Computed values

Compound	System	Functional	Remark	E_FS relative to isolated neutral passivated site + H₂O(g) [eV]
an As dangling bond (backed by one Al, one Ga and one In) near the interface of Al2O3 on As-terminated In0.5Ga0.5As(001)	1.0 Å into the In0.5Ga0.5As from interface 2, the lower As-terminated (001) face of In0.5Ga0.5As against Al2O3, total charge 0, reaction: As-H + H2O → As-OH + H2	HISS	one path at one site in one model; an end point may not be fully relaxed; not checked against measurements	1.20
near-interface Si dangling bond (back bonds: 2 Si, 1 O) in a HfO₂/SiO₂/Si(001) stack	0.5 Å into the Si from interface 4, the lower (001) face of Si against SiO2, total charge 0, reaction: Si-H + H2O → Si-OH + H2	RPBE	one path at one site in one model; the products have a lower arrangement; not checked against measurements	0.25
dangling bond of O3≡Si• type near the SiO₂/Si₀.₇₅Ge₀.₂₅(001) interface (Si₀.₇₅Ge₀.₂₅ strained to Si)	3.6 Å into the amorphous SiO2 from interface 2, total charge 0, reaction: Si-H + H2O → Si-OH + H2	HSE06	one path at one site in one model; an end point may not be fully relaxed; the products have a lower arrangement; not checked against measurements	-0.50